First-principles data

| Crystal | Space group | System | Theory | Result |
|---|---|---|---|---|
| MgZn7Se8 | F-43m | interstitial Pd, an ordered alloy | r2SCAN | distance from the Pd atom to its nearest neighbour, Zn (charge +2) 2.68 Å; distance from the Pd atom to its nearest neighbour, Zn (charge 0) 2.48 Å |
| cubic ZnSe | - | interstitial Pd (Pd<sub>i</sub>) | HSE06 | distance from the Pd atom to its nearest neighbour, Zn (charge +1) 2.62 Å |